Within r2SCAN, Mn3Ni7 (C2/m, No. 12) is found to have a density of 8.39 g/cm³, an energy above competing phases of 37 meV/atom, a cohesive energy of 4.41 eV/atom and a states at Fermi level of 0.45 per eV per atom.
KV4O8 (I4/m, No. 87) was studied in r2SCAN, where its density equals 4.28 g/cm³, its energy above competing phases equals 12 meV/atom, its cohesive energy equals 5.87 eV/atom and its states at Fermi level equals 0.36 per eV per atom.
Measurements on FeBe2 (P63/mmc) find a density of 4.632 g/cm³ (X-ray density). C14 FeBe2 (P6_3/mmc, No. 194) was studied in r2SCAN, where its density equals 4.74 g/cm³, its energy above competing phases equals -88 meV/atom, its cohesive energy equals 4.32 eV/atom and its states at Fermi level equals 0.27 per eV per atom.
Tb2Rh3Sn5 (Cmc21) was studied in r2SCAN, where its density equals 9.62 g/cm³, its energy above competing phases equals -17 meV/atom and its states at Fermi level equals 0.40 per eV per atom.